DFT results

Compound & Space group & Case & experiment & Theory & Remark & Work function [eV] \\
\hline
VO2(R) & - & (001)-oriented surface, 7.0 Å thick film & VO2 (P21/c): work function = 4.81 eV & WC & - & 4.53 \\
rhombohedral Mo2As2O & R-3m & (0001)-oriented surface, 18.9 Å thick film & - & r2SCAN & - & 4.79 \\
trigonal MoAlSi & P3212 & (0001)-oriented surface, 11.0 Å thick film & - & r2SCAN & - & 4.10 \\
Pt4GeSi & C2/m & (010) surface, 8.0 Å film & - & PBE & - & 5.00 \\
LiIn & Pm-3m & (110) surface, 9.4 Å film & - & optB86b-vdW & - & 3.56 \\
rhombohedral BaPtZnGa & R3m & (11-20)-oriented surface, 4.4 Å thick film & - & PBEsol & - & 2.73 \\
hexagonal HfVN2 & P-6m2 & (11-20)-oriented surface, 8.9 Å thick film & - & PBEsol & - & 3.89 \\
bcc Mo & - & (110)-oriented surface, 17.9 Å thick film & work function = 4.83 eV (single crystal, (110) face, field emission Fowler-Nordheim slope) & PW91 & - & 4.21 \\
Ag3Al & I4/mmm & (100) surface, 6.0 Å film & - & PBEsol & doubtful: the k-mesh, or the interpolation on it, may be too coarse & 4.34 \\
orthorhombic BaSi & Cmcm & (100)-oriented surface, 9.9 Å thick film & - & r2SCAN & - & 2.75 \\
theta-Al2Cu & I4/mcm & (101) surface, 5.6 Å film & - & PBEsol & - & 4.48 \\
Bi & - & (11-20) film, about 12 Å thick, with In for the outermost Bi & - & LDA & - & 3.80 \\
HfS2 & - & substitutional Sb on the S site in a sheet, 12.5% Sb-doped & - & PBEsol & doubtful & 5.69 \\
hexagonal LaY & P63/mmc & (10-10)-oriented surface, 6.4 Å thick film & - & PBE & - & 3.08 \\
RhCu & P-6m2 & (11-20) surface, 4.0 Å film & - & LDA & - & 4.82 \\
monoclinic Pt3Au2Cu & C2/m & (100)-oriented surface, 4.3 Å thick film & - & BLYP & - & 5.07 \\